Simulation summary

## Ga3Al2As4Sb (space group R3m), lattice fixed to that of Ga3Al2P4Sb
r2SCAN results
average nearest-neighbor distance: 2.403 Å
mean As-site bond distance (CN = 4): 2.404 Å

## Hf2Ta3Pt (space group R-3m), lattice fixed to that of Hf2V3Pt
mBEEF results
calculated band gap Eg: 0.00 eV